With harmonic transition-state theory on rev-vdW-DF2, we obtain for the reaction CoCp2* → Co(Cp)* + (Cp)* on Co/Si-terminated CoSi(100) precovered with 6.4 Cl per nm² (slab area 1.56 × 10⁻¹⁴ cm² per cell) (remark: this method missed its lab check on clean surfaces' barriers; includes a transfer of charge that depends on the cell, and is probably overstated; DFT didn't follow the whole path; may be too fast, as any rise to the separated fragments isn't counted) a log10(k_f/s⁻¹) at 200 °C of -11.6, a log10(k_f/s⁻¹) at 300 °C of -7.3 and a log10(k_f/s⁻¹) at 400 °C of -4.3.

Calculations on a surface O atom (bonded to Ti; accepting 2 H bonds from O; 0.2 Å below the adsorbate-free surface's top heavy atom) beside reacted 1,3-dimethylimidazol-2-ylidene (turned into C5H9N2 (with H from the slab, with no bond to the surface)) on anatase TiO2(001) hydroxylated to 4.7 terminal OH groups/nm² (surface coverage 0.78 nm⁻²) with r2SCAN on r2SCAN+rVV10 geometries (remark: the real surface's full reconstruction is left out; other products may be lower) yield a Bader charge on O in the ground state of -1.07 e and a Q_Bader of O (final state, incl. core-hole charge) of -0.67 e.

With r2SCAN+rVV10, we obtain for polar orthorhombic (Pca21) ZrO2 with Nd on 6.25% of the cation sites and compensating vacancies on 1.56% of the O sites ((111) film at -2% biaxial strain, one quasi-random Zr30Nd2O63 cell) a volume per cation site of 33.89 Å³, an avg. polar displacement of anions vs. ideal fluorite lattice sites of 0.268 angstrom and a σ_in-plane, mean (+ tensile, − compressive) of -6.8 GPa.

With PBEsol on HSE06 geometries, we obtain for the H-Y pair (H_i–Y_Hf) in o-hafnium oxide (Pca21, no. 29) (defect charge -1, electron spin 1/2, point symmetry ~C1) (remark: this charge is never the stable one; the electron may be partly the host's own) a spin population summed over all H atoms of 0.43 electrons, a spin population summed over all Hf atoms of 0.12 electrons, a spin population summed over all O atoms of 0.46 electrons and a spin population summed over all Y atoms of 0.00 electrons.

Calculations on one impact of a neutral 25 eV Ar atom on Si(111), with one H on each top Si atom, after 7.8 exchanges per nm² of H for Cl (incident along the normal, on a line that passes 1.72 Å from Cl 2.1 Å above the top and 1.72 Å from Si at the top, slab at 0 K) with r2SCAN molecular dynamics (remark: not checked against measurements; one trajectory, not a mean) yield a z_top − z_Ar for the Ar that stays, relaxed, with z_top the host's highest atom of 1.5 angstrom, a distance from the Ar that stays to the nearest Si atom (after relaxing) of 2.53 Å and a number of original slab bonds still broken between the remaining atoms after relaxation of 0.00.

Calculations on the band of the Ti-Cl stretch of Cl bonded to Ti (one mode per cell) at the reacting site before the step TiCl3* → TiCl2* + Cl* (earlier: TiCl4 dissociates at its bond to Cl) on bare Ru(0001) (1.0 nm² cell) with rev-vdW-DF2 (remark: such values missed their lab check in r2SCAN+rVV10) yield a harmonic vibrational wavenumber ν̃ of 436 cm⁻¹.

With DFT (r2SCAN), we obtain for the Si-Si pair (SiY–SiY) in C-type yttrium oxide (charge +2, C1 symmetry, local vibrational mode: the 2nd highest of 8) a fractional contribution to the mode's kinetic energy from the larger contributor of 2 oxygen atoms 1.66 Å from the defect's silicon of 0.34, a mode kinetic energy fraction on the second of the defect's two Si atoms of 0.34, a KE(O)/KE(mode) for O at 1.66 Å from defect Si (lower ratio of 2 such atoms) of 0.17, a fractional contribution of one of the defect's two silicon atoms to the kinetic energy of the mode of 0.09, a squared amplitude of the normalised mass-weighted eigenvector on one O atom at a distance of 1.69 Å from the defect Si of 0.04 and a vibration angle from a ⟨110⟩ direction for the other defect Si atom of 20 degrees.

Calculations on an O atom (bonded to 2 Ga and 1 Zn at 1.82 to 2.01 Å) in Ga-Zn-O in the amorphous phase (Ga:Zn at. ratio 5:1) (pristine structure from quench run 5) with r2SCAN with semicore states (remark: such values missed their lab check; a learned potential made the glass) yield a NQCC C_Q for ¹⁷O of 5.36 MHz.

Calculations on a regular Si-Si bond with added 2 H near the interface of SiO2 on relaxed Si0.25Ge0.75(001) (located in Si0.25Ge0.75, interface 2 at a distance of 0.7 Å) with hybrid DFT (HSE06) (remark: one site in one model) yield a net spin magnetic moment in charge state 0 of 0.00 Bohr magnetons.

With DFT (r2SCAN), we obtain for an undercoordinated Si atom with three O neighbours near the interface in model 2 of SiO2 on Si(001) (2.6 Å into the amorphous SiO2 from interface 1, total charge 0, reaction: Si• + H2O → Si-OH + H) (remark: one path at one site in one model; the bonds that change differ from those named; the products have a lower arrangement; not checked against measurements) an energy of the transition state relative to the final state of 0.84 eV.

With DD-PBE0 on HSE06 geometries, we obtain for the vacancy-Be pair (VN–BeB) in hexagonal boron nitride (at the measured lattice, charge +1, spin 1/2, about Cs symmetry, nucleus: B with 2 N at 1.38 Å, with the most spin, mean of 2 alike) (remark: this charge is never the stable one) a ¹¹B isotropic HFCC of 91.1 MHz, a b(¹¹B) (A∥ = a + 2b) of 17.9 MHz, a nuclear quadrupole coupling constant of ¹¹B of -4.62 MHz and a site spin magnetisation (Voronoi-cell integration) of 0.363 electrons.

With HSE06 ΔSCF on r2SCAN+rVV10 geometries, we obtain for a C atom (in C2H4Ga; bonded to 2 H, C and Ga; one of 2 alike) of the adsorbed product of the step O-GaEt2* → O-Ga(CH2CH2)* + C2H6 (earlier: GaEt3 binds at O-H and loses Et as C2H6) on (101) surface of α-cristobalite SiO2 with a single-silanol density of 4.9 nm⁻² (surface coverage 0.61 nm⁻²) (remark: its lab check passed, but had no case like this; the product may have lower forms) a binding energy E_b of the carbon 1s level with respect to the vacuum level of the surface without adsorbates (calibrated to one measured line) of 288.96 eV.

With rev-vdW-DF2 with HSE06 band edges, we obtain for Bi incorporated on the Se sublattice (BiSe) in ordered Mg0.5Zn0.5Se (P-4m2, no. 115) (atomically ordered alloy, each species in equilibrium with its pure elemental phase) (remark: not checked against measurements) a formation energy with the Fermi level at midgap of 3.45 eV and a favoured charge state with the Fermi energy at the middle of the band gap of 0.00 e.

With DFT (r2SCAN), we obtain for the recoil ejection of MoO from the surface of monolayer of MoS2 with S replaced by O at 0.7 per nm² (MoO incl. shared ligands, outward surface-normal kick, 5 Mo-S, 2 O-Mo surface bonds, Mo 1.63 Å below the top atom, 1.40 nm² cell, 0 K) (remark: on a coarse k-mesh that may miss the band edges) a calculated initial band gap of the slab (before the kick) of 2.17 eV.

Calculations on a shorted capacitor of polar (Pca21) Hf0.5Zr0.5O2 (111) between Ru(0001) electrodes (6 cation planes thick, ordered alloy, hcp Ru strained to fit the film, abrupt single-domain model, polarization counted from cubic fluorite, with Mo in place of all the outermost cations and 1 O added for each outermost cation at its top interface, polarized away from the top interface) with r2SCAN+rVV10 (remark: not checked against measurements) yield a normal component of the electric field within the film (negative if directed against the polarisation) of -2.6 MV/cm.

With HSE06+D3(BJ), we obtain for an O vacancy near the interface of amorphous Al2O3 on one-layer WSe2 (a-Al2O3 side, 1.7 Å from interface 1, site with 3 Al nearest neighbors) (remark: one site in one model; not converged with the cell's size; a lower structure may be missing; this method missed its lab check) an effective correlation energy U (negative for negative-U behavior), charge state +1 of -0.45 eV.